Formula & Symmetry & Case & Theory & Hole effective mass m$_{h}$* harmonically averaged over directions [mₑ] \\
\hline
GeSeTe$_{3}$Zr & Cmc2$_{1}$ & 2D sheet, thickness 1 layer & r2SCAN+D3(BJ) & 0.433 \\